PBEsol run on Sc6SiTe5 (C2/m), (010) facet, t_film = 12.2 Å finished: workfunction = 3.45 eV
PBEsol run on ZrTi4Fe5 (P4/mmm), (110) surface, 4.2 Å film finished: workfunction = 4.12 eV
MS1 run on Y2Ni2Te (P-6m2), (11-20) facet, t_film = 8.0 Å finished: workfunction = 3.57 eV
LDA run on InGeTe2 (R-3m), (11-20) surface, 6.4 Å film finished: workfunction = 4.85 eV
TASK run on SrCu3 (R-3m), (11-20) facet, t_film = 8.3 Å finished: workfunction = 3.02 eV
PBEsol run on V5Sn (Cmmm), (100) surface, 4.3 Å film finished: workfunction = 4.74 eV
PBEsol run on Pd4Te (P-421c), (001) facet, t_film = 14.4 Å finished: workfunction = 4.79 eV
r2SCAN run on BaCo6As4 (I4/mmm), (101) facet, t_film = 7.4 Å (remark: doubtful) finished: workfunction = 4.31 eV
r2SCAN run on MgPd2Cu, (110) film, t ≈ 11 Å, outermost Cu atoms replaced with Au finished: workfunction = 4.43 eV
SOGGA run on Y2SnC (R-3m), (11-20) facet, t_film = 5.4 Å finished: workfunction = 2.76 eV
optB86b-vdW run on Mg3AuAg2 (P4/mmm), (101) facet, t_film = 9.3 Å finished: workfunction = 3.83 eV
r2SCAN run on Co3Pd (P63/mmc), (10-10) surface, 8.9 Å film finished: workfunction = 4.74 eV
r²SCAN+rVV10 run on ScAl2 (P63/mmc), (10-10) facet, t_film = 4.6 Å finished: workfunction = 3.69 eV
HSE06 run on SrPdCuGe2 (I-4m2), (100) facet, t_film = 6.5 Å finished: workfunction = 3.63 eV
PBEsol run on ScTi3In3 (P63/m), (0001) facet, t_film = 11.7 Å finished: workfunction = 4.15 eV
WC run on W2MoCrN4 (P-6m2), (11-20) facet, t_film = 7.0 Å finished: workfunction = 4.22 eV
HSE06 run on Fe3Al2 (Fdd2), (100) facet, t_film = 8.6 Å (remark: doubtful) finished: workfunction = 4.75 eV
LDA run on Ti2GaN, (11-20) film, about 9 Å thick (on the ordered crystal's own axes), with Hf for the outermost Ti (remark: doubtful) finished: workfunction = 3.02 eV
HSE06 run on Pd2ZnIn2, (100) film, about 10 Å thick (on the ordered crystal's own axes), with Mg for the outermost In finished: workfunction = 3.83 eV
r2SCAN run on Mg3Au2In (P4/mmm), (101) surface, 9.5 Å film finished: workfunction = 3.87 eV
PBEsol run on Ca4Mg (P-421c), (001) facet, t_film = 7.7 Å (remark: doubtful: the k-mesh, or the interpolation on it, may be too coarse) finished: workfunction = 2.75 eV
r2SCAN run on Y6AsN2S2 (C2/m), (110) surface, 15.9 Å film finished: workfunction = 2.79 eV
PBEsol run on Hf2Co2Zn (Immm), (100) facet, t_film = 8.0 Å finished: workfunction = 4.40 eV
HSE06 run on WRh3 (I4/mmm), (100) surface, 5.7 Å film finished: workfunction = 4.71 eV
HSEsol run on AuSn2Sb (R3m), (11-20) surface, 6.2 Å film finished: workfunction = 4.42 eV
r²SCAN+SOC run on LaIrIn2 (Cmcm), (010) surface, 15.3 Å film finished: workfunction = 3.09 eV
HSE06 run on Zr2Al3, (110) film, ~9 Å slab cut parallel to {210} of the cubic parent structure, with Sn occupying the outermost Al sites finished: workfunction = 3.72 eV
HSE06 run on Ta3NbV (C2/m), (100) facet, t_film = 6.6 Å finished: workfunction = 3.61 eV
r2SCAN run on Cu2Sb2S5, Cd_Sb center in a sheet, substitution level 1/8 (remark: doubtful) finished: workfunction = 6.00 eV
vdW-DF run on MgCuAs (P63mc), (10-10) facet, t_film = 10.6 Å (remark: doubtful) finished: workfunction = 4.44 eV
HSEsol run on CuCoS2, (11-20) film, about 12 Å thick, orientation given in the ordered crystal's axes, with cadmium in place of the outermost cobalt (remark: doubtful: this k-mesh is coarse for a metal) finished: workfunction = 5.41 eV
PBEsol run on BaB6 (Pm-3m), (311) facet, t_film = 3.8 Å finished: workfunction = 3.44 eV; vs experiment: BaB6 (Pm-3m): work function 3.45 eV (thermionic emission)